Computed values

* Sc4C3 (scandium carbide) (space group No. 220), iron on the scandium site (FeSc), sublattice concentration 1/16: TASK (remark: doubtful: the moment doesn't fit the electron count, so bands are partly filled on this k-mesh) calculated HOMO-LUMO gap 0.000 eV
* thortveitite-type yttrium disilicate, rhodium on the silicon site (RhSi), sublattice concentration 1/6: DFT (LDA) (remark: doubtful: it includes the strain energy of another functional's geometry) energy of substitution 9.64 eV
* AlC2N2Nb3 (space group No. 156): vdW-DF-cx N(E) within ~0.4 eV of E_F 0.499 states/eV per atom
* TaPt3Se8 (tantalum platinum selenide) (space group No. 164), sulfur on the selenium site (SSe) (site 2 of 4), sublattice concentration 1/24: DFT (r2SCAN) (remark: doubtful: it includes the strain energy of another functional's geometry) energy of substitution -0.03 eV
* double perovskite Ca2FeO6Sb, neutral iron vacancy defect (VFe), calculated in a cell of 40 atoms: r2SCAN+rVV10 (remark: not the ground state) calculated maximum gap around the Fermi energy 0.304 eV, calculated HOMO-LUMO gap 0.304 eV
* V-Mo-Pd compound V2MoPd, (110)-oriented slab, slab thickness of about 11 Å: HISS N(E) within ~0.2 eV of E_F 0.565 states/eV per atom
* PtNi2CuAl4 (space group P4mm), (110) surface, 6.2 Å film: r2SCAN+rVV10 (remark: doubtful) N(E) within ~0.2 eV of E_F 0.456 states/eV per atom
* Ni-Au-Zn compound Ni6AuZn5 (space group No. 10), neutral zinc vacancy defect (VZn) (next to 8 Ni and 4 Zn), 24-atom simulation cell, with respect to the elemental phases: DFT (LDA) (remark: doubtful: it includes the strain energy of another functional's geometry) ΔE_f 3.31 eV
* Pb4CdS5 (lead cadmium sulfide) (space group No. 71): DFT (PBEsol) calculated band-gap energy 0.44 eV
* Ca-Rh-Al compound Ca2RhAl3 (space group No. 166), neutral calcium-on-aluminum antisite defect (CaAl), 24-atom simulation cell, with respect to the elemental phases: DFT (r2SCAN) ΔE_f 2.14 eV
* VO2 (space group Cmcm): hybrid DFT (HSE06) highest spin moment of any atom 1.829 μB
* Fr2NiF4 (francium nickel fluoride) (space group No. 139): DFT (PBEsol) calculated band-gap energy 1.11 eV
* Heusler Co2MnSn, lithium on the cobalt site (LiCo), x_Li = 12.5%: DFT (PBEsol) lattice parameter a 5.918 angstrom, average of the 8 shortest interatomic distances from the doping site 2.574 angstrom, change in average atomic volume 0.891 %
* Rh-Ni-Al compound RhNiAl2, (110)-oriented slab, slab thickness of about 12 Å: SOGGA N(E) within ~0.2 eV of E_F 0.517 states/eV per atom
* Ca2Co5Ge4 (calcium cobalt germanide) (space group No. 12): DFT (PBEsol) N(E) within ~0.4 eV of E_F 0.811 states/eV per atom, near-E_F spin polarization -18.56 %, highest spin moment of any atom 0.609 μB
* BaRuZnP (space group P4/nmm), (100) surface, 7.9 Å film: PET-OMAD-S (machine-learned potential) surface energy 0.75 J/m2
* Ti4CrAlC2 (titanium chromium aluminum carbide) (space group No. 187), magnesium on the titanium site (MgTi) (site 1 of 2), x_Mg = 25%: TM N(E) within ~0.4 eV of E_F 0.626 states/eV per atom, near-E_F spin polarization 0.03 %, cell spin magnetic moment 2.728 μB, highest spin moment of any atom 3.096 μB
* Pd2Au3CuSn6 (space group C2/m), (110) surface, 8.2 Å film: hybrid DFT (HSE06) (remark: doubtful: it includes the strain energy of another functional's geometry) surface energy 0.84 J/m2
* ScZrN2 (space group R-3m): DFT (PBEsol) min. optical phonon freq. at Γ (imag. as negative) 204.7 1/cm
* NiAs-type SnCu (space group P63/mmc), Mg substituting for Sn, 1 in 16: DFT (PBEsol) energy of substitution -0.02 eV
* KAgC2 (potassium silver carbide) (space group No. 123), (110) face, film thickness 6.0 Å: DFT (r2SCAN) conduction band minimum below the vacuum level 2.25 eV
* Sc-Ni-Ga compound Sc2NiGa (space group No. 123), (110) face, film thickness 6.8 Å: hybrid DFT (HSE06) calculated band-gap energy 0.00 eV
* RuCuAl (space group F-43m), Mo substituting for Ru, 12.5% Mo: hybrid DFT (HSE06) calculated HOMO-LUMO gap 0.000 eV
* Zr-V-Ru compound Zr5VRu4 (space group No. 123), (101) face, film thickness 12.7 Å: DFT (r2SCAN) (remark: doubtful) surface energy 2.34 J/m2